DFT results

At the HSE06 level, a neutral Hg vacancy in HgMoO4 (C2/c) (24-atom cell, from the pure elements) (remark: doubtful: it includes the strain energy of another functional's geometry) shows a formation energy of 4.46 eV. At the PET-OMat-S (machine-learned potential) level, the neutral bromine self-interstitial (Br_i) in Br6Cs2MnSr (#164) (30-atom supercell, referenced to the pure elements) shows a formation energy of -0.38 eV. At the r2SCAN level, neutral manganese on the chromium site (MnCr) (next to 4 Cr and 4 Mn) in Cr2MnTi (#216) (32-atom supercell, referenced to the pure elements) shows a formation energy of 0.10 eV. According to MACE-MPA-0 (machine-learned potential), a neutral Au vacancy (site 2 of 3) in Au5In (P2/m) (36-atom cell, Au-rich) has a formation energy of 0.27 eV. At the PET-OMat-S (machine-learned potential) level, a neutral missing arsenic atom (VAs) (next to 1 Ga and 3 In) in As2Ga3InN2 (#156) (32-atom supercell, referenced to the pure elements) shows a formation energy of -0.86 eV. According to PET-OMat-S (machine-learned potential), a neutral missing sulfur atom (VS) in S2SeTe2Zn5 (#119) (30-atom supercell, referenced to the pure elements) has a formation energy of 3.08 eV. According to PET-OMAD-S (machine-learned potential), a neutral missing tin atom (VSn) in Ge2SiSn (#115) (32-atom supercell, referenced to the pure elements) has a formation energy of 1.85 eV. At the r2SCAN level, a neutral Si vacancy (next to 1 Si, 5 Ta and 3 Zr) in Zr2Ta3Si4 (P21/c) (36-atom cell, from the pure elements) shows a formation energy of 2.83 eV. At the AM05 level, a neutral missing lithium atom (VLi) in Cs2I6LiY (#225) (40-atom supercell, referenced to the pure elements) (remark: doubtful: it includes the strain energy of another functional's geometry) shows a formation energy of 2.74 eV. At the OFR2 level, a neutral Mo vacancy in V2MoMn (P4/mmm) (32-atom cell, from the pure elements) (remark: doubtful: it includes the strain energy of another functional's geometry) shows a formation energy of 2.97 eV. According to PBEsol, neutral selenium on the platinum site (SePt) (site 1 of 3) in PtSe (#84) (supercell of 32 atoms, under selenium-rich conditions) has a formation energy of 0.41 eV. According to HSE06, a neutral missing boron atom (VB) in B2O6PbRa (#148) (30-atom supercell, referenced to the pure elements) (remark: doubtful: it includes the strain energy of another functional's geometry) has a formation energy of 11.07 eV. According to LDA, a neutral missing bismuth atom (VBi) in Bi2CdLi2Mg (#115) (24-atom supercell, referenced to the pure elements) (remark: doubtful: it includes the strain energy of another functional's geometry) has a formation energy of 2.39 eV. According to vdW-DF2, a neutral P vacancy (site 7 of 8) in TaNbMo2P4 (P3m1) (48-atom cell, from the pure elements) (remark: doubtful: it includes the strain energy of another functional's geometry) has a formation energy of 2.39 eV. According to r2SCAN, the neutral fluorine self-interstitial (F_i) in F6GaNaSn (#149) (27-atom supercell, referenced to the pure elements) has a formation energy of -1.59 eV. At the HSE06 level, a neutral missing manganese atom (VMn) in MgMnSi (#129) (24-atom supercell, referenced to the pure elements) (remark: doubtful: it includes the strain energy of another functional's geometry) shows a formation energy of 1.33 eV. According to PBEsol, a neutral missing gallium atom (VGa) (next to 1 Ga, 2 S and 1 Te) in a sheet of Ga2STe (32-atom supercell, referenced to the pure elements) (remark: doubtful) has a formation energy of 1.86 eV. According to HSE06, a neutral B vacancy in TiMoB4 (P6/mmm) (24-atom cell, from the pure elements) (remark: doubtful: it includes the strain energy of another functional's geometry) has a formation energy of 0.66 eV. According to AM05, a neutral missing oxygen atom (VO) (2-fold site) in anhydrous magnesium oxalate (#14) (28-atom supercell, referenced to the pure elements) (remark: doubtful: it includes the strain energy of another functional's geometry) has a formation energy of 4.83 eV. According to r2SCAN, neutral tungsten on the vanadium site (W_V) (site 2 of 3) in V5W11 (#123) (supercell of 32 atoms, under tungsten-rich conditions) has a formation energy of -0.16 eV. At the r2SCAN level, the neutral sodium self-interstitial (Na_i) in F6NaPtRb (#149) (27-atom supercell, referenced to the pure elements) shows a formation energy of -2.01 eV. At the TM level, a neutral In vacancy (6-fold site) in MgSnIn4Se8 (R3m) (28-atom cell, from the pure elements) (remark: doubtful: it includes the strain energy of another functional's geometry) shows a formation energy of 1.41 eV. At the PBEsol level, a neutral missing manganese atom (VMn) (site 1 of 2) in FeMn3Ni12 (#65) (32-atom supercell, referenced to the pure elements) shows a formation energy of 2.18 eV. At the r2SCAN level, the neutral oxygen self-interstitial (O_i) in Ba4Nb3O12Sc (#229) (40-atom supercell, referenced to the pure elements) shows a formation energy of -1.23 eV. At the HSE06 level, a neutral Pt-on-Mg antisite in MgPt2 (I41/amd) (24-atom cell, Mg-rich) (remark: doubtful: it includes the strain energy of another functional's geometry) shows a formation energy of 2.86 eV. According to r²SCAN+SOC, a neutral Ta-on-Sb antisite in Ti5TaSb2 (P-4m2) (32-atom cell, from the pure elements) has a formation energy of 1.10 eV. At the revTPSS level, a neutral Os vacancy (6-fold site) in Sc4Os7Ge6 (Im-3m) (34-atom cell, from the pure elements) (remark: doubtful: it includes the strain energy of another functional's geometry) shows a formation energy of 1.87 eV. At the TM level, a neutral Ir vacancy (site 3 of 3) in MgMo4Ir5 (P4/mmm) (40-atom cell, from the pure elements) (remark: doubtful: it includes the strain energy of another functional's geometry) shows a formation energy of 3.83 eV. At the r2SCAN level, neutral indium on the lanthanum site (InLa) in Ga4InLa2Pt3 (#115) (30-atom supercell, referenced to the pure elements) shows a formation energy of 3.58 eV. At the PBEsol level, a neutral missing silver atom (VAg) (site 1 of 2) in Ag2Cl4Zn (#82) (35-atom supercell, referenced to the pure elements) shows a formation energy of 1.00 eV. According to PET-OMat-S (machine-learned potential), a neutral missing nickel atom (VNi) (next to 2 Au, 3 Bi, 3 In and 6 Ni) in AuBiInNi3 (#156) (36-atom supercell, referenced to the pure elements) has a formation energy of -0.49 eV. At the BEEF-vdW level, a neutral Si vacancy (site 2 of 4) in W3Ti5Si8 (Pmm2) (32-atom cell, from the pure elements) (remark: doubtful: it includes the strain energy of another functional's geometry) shows a formation energy of 2.46 eV.